| compound | space group | system | functional | remark | result |
|---|---|---|---|---|---|
| gallium(III) arsenide (GaAs) | F-43m | fully relaxed (111)[1-10] shear deformation | r2SCAN meta-GGA | - | normal strain εn across the shear plane at γ = 21% 0.4 %; normal strain εn across the shear plane at γ = 24.5% 0.4 %; normal strain εn across the shear plane at γ = 28% 0.2 %; normal strain εn across the shear plane at γ = 31.5% 0.0 %; normal strain εn across the shear plane at γ = 35% -0.4 %; normal strain εn across the shear plane at γ = 38.5% -0.7 % |
| nickel monoaluminide (NiAl) | Pm-3m | relaxed (110)[001] shear, constant hydrostatic P = 4 GPa, stress and strain measured from the pressurized state | r2SCAN meta-GGA | past the first instability in r2SCAN | normal strain εn across the shear plane at γ = 21% 6.2 %; normal strain εn across the shear plane at γ = 24.5% 7.8 %; normal strain εn across the shear plane at γ = 28% 9.4 %; normal strain εn across the shear plane at γ = 31.5% 10.9 % |
| intermetallic Ru2Al3 | I4/mmm | Os2Al3-type, (010)[100] shear, other stress components relaxed | r2SCAN meta-GGA | past the first instability in r2SCAN | normal strain εn across the shear plane at γ = 24.5% 3.3 %; normal strain εn across the shear plane at γ = 28% 4.6 %; normal strain εn across the shear plane at γ = 31.5% 6.3 %; normal strain εn across the shear plane at γ = 32.4% 7.2 %; normal strain εn across the shear plane at γ = 33.2% 7.7 %; normal strain εn across the shear plane at γ = 34.1% 8.8 % |
| zirconium(IV) sulfide (ZrS2) | P-3m1 | 1T, shear along [-1100] on (0001), with the other stress components fully relaxed | r²SCAN+rVV10 | the indices depend on the axes' setting, which may be turned 180° about c from the usual one | normal strain εn across the shear plane at γ = 1.4% 0.0 %; normal strain εn across the shear plane at γ = 3.5% 0.3 %; normal strain εn across the shear plane at γ = 7% 1.0 %; normal strain εn across the shear plane at γ = 10.5% 2.2 %; normal strain εn across the shear plane at γ = 12.2% 3.0 %; normal strain εn across the shear plane at γ = 14% 3.7 % |
| indium sesquioxide (In2O3) | Ia-3 | bixbyite-type, (011)[11-1] shear, remaining stresses relaxed | r2SCAN meta-GGA | - | normal strain εn across the shear plane at γ = 21% -0.5 %; normal strain εn across the shear plane at γ = 24.5% -0.3 %; normal strain εn across the shear plane at γ = 28% 0.9 % |
| tantalum mononitride (TaN) | P-6m2 | WC-type, (11-20)[0001] shear, other stress components relaxed | r2SCAN meta-GGA | - | normal strain εn across the shear plane at γ = 1.4% 0.0 %; normal strain εn across the shear plane at γ = 3.5% 0.1 %; normal strain εn across the shear plane at γ = 7% 0.4 %; normal strain εn across the shear plane at γ = 10.5% 0.9 %; normal strain εn across the shear plane at γ = 14% 1.5 % |
| germanium (Ge) | Fd-3m | periodically ordered alloy containing 1 Se_Ge per 16 Ge lattice sites, neutral Ge15Se supercell, space group F-43m, (111)[11-2] shear, all other stress components relaxed | r2SCAN meta-GGA | past the peak, where the crystal may have given way | normal strain εn across the shear plane at γ = 36.8% 0.6 % |
| tantalum metal (Ta) | Im-3m | fully relaxed (123)[-1-11] shear deformation | r2SCAN meta-GGA | - | normal strain εn across the shear plane at γ = 1.4% 0.1 %; normal strain εn across the shear plane at γ = 3.5% 0.3 %; normal strain εn across the shear plane at γ = 7% 0.5 %; normal strain εn across the shear plane at γ = 10.5% 0.7 %; normal strain εn across the shear plane at γ = 14% 0.6 % |
| niobium mononitride (NbN) | Fm-3m | fully relaxed (110)[001] shear deformation | r2SCAN meta-GGA | in r2SCAN the structure is unstable, or nearly so, even before it's strained; past the peak, where the crystal may have given way | normal strain εn across the shear plane at γ = 49% 9.4 % |
| platinum dialuminide (PtAl2) | Fm-3m | fluorite structure, (111)[1-10] shear, other stress components relaxed | r2SCAN meta-GGA | - | normal strain εn across the shear plane at γ = 1.4% 0.0 %; normal strain εn across the shear plane at γ = 3.5% -0.1 %; normal strain εn across the shear plane at γ = 7% -0.6 %; normal strain εn across the shear plane at γ = 8.8% -1.1 % |
| osmium (Os) | P63/mmc | fully relaxed (0001)[2-1-10] shear deformation | r2SCAN meta-GGA | - | normal strain εn across the shear plane at γ = 1.4% 0.0 %; normal strain εn across the shear plane at γ = 3.5% 0.1 %; normal strain εn across the shear plane at γ = 7% 0.4 % |
| indium(III) arsenide (InAs) | F-43m | fully relaxed (111)[1-10] shear deformation | r2SCAN meta-GGA | - | normal strain εn across the shear plane at γ = 21% -0.1 %; normal strain εn across the shear plane at γ = 24.5% -0.3 %; normal strain εn across the shear plane at γ = 28% -0.6 %; normal strain εn across the shear plane at γ = 31.5% -0.9 %; normal strain εn across the shear plane at γ = 35% -1.3 %; normal strain εn across the shear plane at γ = 38.5% -1.8 % |
| Mo3Si | Pm-3n | Cr3Si-type structure, in shear on (001) along [010], other stresses relaxed | r2SCAN meta-GGA | past the first instability in r2SCAN | normal strain εn across the shear plane at γ = 31.5% 4.6 %; normal strain εn across the shear plane at γ = 35% 5.6 %; normal strain εn across the shear plane at γ = 38.5% 6.7 %; normal strain εn across the shear plane at γ = 42% 7.9 % |
| RuSi | Pm-3m | in biaxial tension in (111), equal strains in the plane, free along its normal | r2SCAN meta-GGA | past the first instability in r2SCAN | perpendicular strain ε⊥ at an in-plane biaxial strain of 6% -4.6 %; perpendicular strain ε⊥ at an in-plane biaxial strain of 8% -5.5 %; perpendicular strain ε⊥ at an in-plane biaxial strain of 10% -6.1 %; perpendicular strain ε⊥ at an in-plane biaxial strain of 12% -6.6 %; perpendicular strain ε⊥ at an in-plane biaxial strain of 14% -7.0 %; perpendicular strain ε⊥ at an in-plane biaxial strain of 16% -7.4 % |